r2SCAN+rVV10 gives a 3-atom Ti cluster on bare NiAl(110) (lowest flat-lying form) a shortest Ti-Ti distance within the cluster of 2.48 Å, a shortest distance to a surface Ni atom of 2.36 Å, a net Hirshfeld spin moment on the cluster of 3.4 μB and an adhesion energy against the free cluster frozen in this shape (positive if bound) of 8.87 eV.